Simulation summary

Crystal & Case & Functional & Remark & Result \\
\hline
shorted metal-ferroelectric-metal structure of Pca2_1 HfO$_{2}$(001) with Mo(110) as top and bottom electrodes & 10 cation planes thick, bcc Mo strained to fit the film, abrupt single-domain model, polarization counted from cubic fluorite & PBEsol on r2SCAN+rVV10 geometries & the same calculation in HSE06 missed its lab check & electron barrier (interface that the polarization points away from) 1.65 eV; electron barrier (interface that the polarization points toward) 2.07 eV; hole barrier (interface that the polarization points away from) 2.74 eV; hole barrier (interface that the polarization points toward) 2.32 eV \\
a shorted capacitor of polar (Pca21) Hf0.5Zr0.5O2 (111) between Ir(111) electrodes & 6 cation planes thick, ordered alloy, fcc Ir strained to fit the film, abrupt single-domain model, polarization counted from cubic fluorite, with 1/2 O removed and 1/2 N added for each outermost cation at its top interface, polarized toward the top interface & LDA on r2SCAN+rVV10 geometries & the same calculation in HSE06 missed its lab check & electron barrier (interface that the polarization points away from) 1.74 eV; electron barrier (interface that the polarization points toward) 1.44 eV; hole barrier (interface that the polarization points away from) 2.22 eV; hole barrier (interface that the polarization points toward) 2.52 eV \\
(0001)-oriented wurtzite AlN between shorted (111)-oriented platinum electrodes & 8 cation planes thick, fcc Pt strained to fit the film, abrupt single-domain model, with 1/3 H added for each outermost cation at its top interface, polarized toward the top interface & LDA on r2SCAN+rVV10 geometries & the same calculation in HSE06 missed its lab check; an electrode reconstructed & electron barrier (interface that the polarization points away from) 3.10 eV; electron barrier (interface that the polarization points toward) 2.94 eV; hole barrier (interface that the polarization points away from) 1.21 eV; hole barrier (interface that the polarization points toward) 1.37 eV \\
(0001)-oriented wurtzite Al$_{0.67}$Sc$_{0.33}$N between shorted (110)-oriented molybdenum electrodes & 8 cation planes thick, ordered alloy with zigzag chains of the rarer cation, bcc Mo strained to fit the film, abrupt single-domain model, with Hf in place of all the outermost cations at its top interface, polarized away from the top interface & PBEsol on r2SCAN+rVV10 geometries & the same calculation in HSE06 missed its lab check & electron barrier (interface that the polarization points away from) 0.74 eV; electron barrier (interface that the polarization points toward) 1.16 eV; hole barrier (interface that the polarization points away from) 2.09 eV; hole barrier (interface that the polarization points toward) 1.66 eV \\
shorted metal-ferroelectric-metal structure of Pca2_1 Hf$_{0.5}$Zr$_{0.5}$O$_{2}$(001) with Mo(110) as top and bottom electrodes & 8 cation planes thick, ordered alloy, bcc Mo strained to fit the film, abrupt single-domain model, polarization counted from cubic fluorite, with Ta in place of all the outermost cations and 1/2 O added for each outermost cation at its top interface, polarized toward the top interface & PBEsol with a finer k-mesh on r2SCAN+rVV10 geometries & the same calculation in HSE06 missed its lab check & electron barrier (interface that the polarization points toward) 1.15 eV \\
shorted FeCAP made of (001)-oriented Pca21 ZrO$_{2}$ and (111)-oriented, titanium-terminated TiN electrodes & 8 cation planes thick, rock-salt TiN strained to fit the film, abrupt single-domain model, polarization counted from cubic fluorite, with 1/2 O added and 1/2 H added for each outermost cation at its top interface, polarized away from the top interface & RPBE on r2SCAN+rVV10 geometries & the same calculation in HSE06 missed its lab check; a band edge is near the Fermi level in r2SCAN+rVV10, so carriers may spill into the film; electrons in the film probably pin an interface's barrier & electron barrier (interface that the polarization points away from) 0.72 eV; electron barrier (interface that the polarization points toward) 0.19 eV; hole barrier (interface that the polarization points away from) 3.24 eV; hole barrier (interface that the polarization points toward) 3.77 eV \\